First-principles data

bare Rh(111), surface Rh atom (bonded to 9 Rh, and to 2 C and Ru of the adsorbate; 0.3 Å above the adsorbate-free surface's top heavy atom) beside intact adsorbed Ru(EtCp)2, coverage 1.01 per nm²
functional: r2SCAN on r2SCAN+rVV10 geometries
remark: partly dissociated, with a bond stretched by over 18%
Bader charge of Rh (ground state): 0.06 e
Bader charge of Rh (with the core hole, counting its charge): -0.05 e

pristine molybdenum (110) substrate, C atom (bonded to O, and to 3 Mo of the surface) of intact adsorbed CO, adsorbed at an areal density of 0.89/nm²
functional: r2SCAN ΔSCF on r2SCAN+rVV10 geometries
core-level C 1s binding energy (from the Fermi level, calibrated to one measured line): 284.57 eV

amorphous Ga2O3, O atom (bonded to 3 Ga; 3.75 Å from the defect) at an O vacancy (charge +2; the missing O was bonded to 2 Ga; nearest metals Ga at 2.4 Å, Ga at 2.7 Å, Ga at 3.0 Å, Ga at 3.3 Å and Ga at 3.5 Å)
functional: HSE06 on r2SCAN geometries
remark: such values missed their lab check; a learned potential made the glass
quadrupole coupling C_Q of ¹⁷O: 5.05 MHz

clean (111) surface of copper, reaction SiH2I2 → SiH2I* + I* at a full inhibitor layer of aniline (bound by aniline → C6H6N* + ½ H2; 5.4 per nm²), less one molecule per cell,, in-plane cell area 1.48 nm², pressure of the gas 10 Pa
functional: transition-state theory on optB88-vdW//r2SCAN+rVV10
remark: not checked against measurements; from a constrained structure, not a true saddle; the top may be a constrained point on the way into the layer; with estimated vibrations
log10 of the rate constant of the reaction from the adsorbed state in s⁻¹ (400 °C): 8.9

4H-SiC (P63mc), P on Si's site next to a vacancy of Si, 4H polytype, charge 0, spin 3/2, on the hexagonal site of Si and the quasi-cubic site of Si, about Cs symmetry, nucleus: C with 3 Si at 1.84 Å, 3.38 Å from the atom with the most spin, mean of 2 alike
functional: HSE06
principal ¹³C hyperfine value (smallest in size): 24.5 MHz
principal ¹³C hyperfine value (middle in size): 24.5 MHz
principal ¹³C hyperfine value (largest in size): 81.1 MHz
core-polarization part of the isotropic ¹³C hyperfine coupling: -21.6 MHz

(-111)-oriented monoclinic HfO₂ after surface hydroxylation (2.3 × 10¹⁴ terminal and 2.3 × 10¹⁴ bridging OH groups/cm²), N atom (bonded to N) of intact adsorbed N2O, adsorbed at an areal density of 0.76/nm²
functional: r2SCAN ΔSCF on r2SCAN+rVV10 geometries
remark: not checked against measurements; less sure, as electrons probably drifted into a level that the hole pulls down
core-level N 1s binding-energy shift (relative to N bonded to N in gaseous N2O): -1.32 eV
final-state (screening) part of the N 1s shift (relative to N bonded to N in gaseous N2O): -2.00 eV

gaseous SiCl(OMe)2⁻, singlet, anion of: chlorodimethoxosilicon
functional: ωB97X-D3(BJ)
zero-point energy: 2.338 eV

non-crystalline In–Ga–Zn oxide with [In]:[Ga]:[Zn] = 5:1:3, O atom (bonded to 2 In, 1 Ga and 1 Zn at 1.96 to 2.53 Å), quenched sample no. 4, free of defects
functional: LAK on r2SCAN geometries
remark: such values missed their lab check; a learned potential made the glass; the sign means little, as η is near 1
quadrupole coupling C_Q of ¹⁷O: 2.60 MHz

non-crystalline In–Ga–Zn oxide with [In]:[Ga]:[Zn] = 3:1:2, Zn atom (neighbours O at 1.95, 1.95 and 1.98 Å; H at 1.68 Å; nearest metal Ga at 3.15 Å; 1.68 Å from the defect) at interstitial H (charge 0; as H on metal; nearest metals Zn at 1.7 Å, Zn at 1.8 Å, Zn at 3.0 Å, In at 3.6 Å and In at 3.7 Å)
functional: r2SCAN
remark: a learned potential made the glass; the structure isn't a minimum in HSE06; the isotropic part lacks core polarization; this form is never the stable one in HSE06
isotropic ⁶⁷Zn hyperfine coupling: 15.5 MHz
principal ⁶⁷Zn hyperfine value (smallest in size): 4.0 MHz
principal ⁶⁷Zn hyperfine value (middle in size): 15.9 MHz
principal ⁶⁷Zn hyperfine value (largest in size): 26.8 MHz

the gas-phase silylation Co(CH2CHCH2)(CO)3 + SiH2Cl2 → Co(SiHCl2)(CO)3 + CH3CHCH2
functional: PBE0-D3(BJ)//ωB97X-D3(BJ)
remark: not checked against measurements; part of the path wasn't followed, so the barrier may be higher
activation enthalpy at 298 K (from separated reactants, singlet path): 69.0 kJ/mol

one yttrium atom on free-standing graphene with a single carbon vacancy whose 3 rim atoms are replaced by nitrogen
functional: r2SCAN+rVV10
remark: this method missed its lab check; the highest hop lies on one face, not in the crossing
energy relative to the free atom (at the transition state for passing through): -3.11 eV
energy relative to bulk Y (at the transition state for passing through): 1.22 eV
energy relative to an adatom on the pristine sheet (at the transition state for passing through): -1.36 eV

gallium(III) nitride (P6₃mc), Sb_N at the (0001) I1 stacking fault, q = 0
functional: r2SCAN
Bader charge of Sb (on the site nearest the fault plane): -0.69 e
distance from Sb to its nearest atom (on the site nearest the fault plane): 2.369 Å
Bader charge of Sb (far from the fault): -0.71 e
distance from Sb to its nearest atom (far from the fault): 2.369 Å
relaxation volume (far from the fault): 24.5 Å³